Computed values

| Formula | Symmetry | Case | observed | Theory | Result |
|---|---|---|---|---|---|
| CdI2-type iron(II) iodide | - | ultrathin sheet, 4 ML | - | DFT-LDA | calculated bandgap energy 0.00 eV |
| monoclinic InGaO3 (001) | - | t_film = 11.8 Å | - | DFT (r2SCAN) | electron affinity χ 5.66 eV |
| RuCoNi | P21/m | - | - | r²SCAN+rVV10 | net magnetization 0.90 μ_B/atom |
| IGZO (11-20) | R3m | t_film = 8.4 Å | bulk InGaZnO4 (phase not stated): band gap = 3.4 eV | DFT-LDA | calculated bandgap energy 1.34 eV |